formula; space group; theory; result
Y5ScSe6; C2/m, monoclinic; DFT-r2SCAN; "reflectance at 450 nm 17 %; reflectance at 550 nm 56 %; reflectance at 633 nm 72 %; reflectance at 650 nm 75 %"
Cs2WBr2F4; I4/mmm, tetragonal; DFT-HSE06; theoretical bandgap 2.5 eV
CuSbAsO6; C2/c, monoclinic; DFT-r2SCAN; mean atomic volume 11 Å³ per atom
Ag2GeTeS2; Imm2, orthorhombic; r2SCAN+rVV10; "⟨q_Bader⟩(Ag) 0.38 e; ⟨q_Bader⟩(Ge) 0.98 e; ⟨q_Bader⟩(Te) -0.23 e; ⟨q_Bader⟩(S) -0.76 e"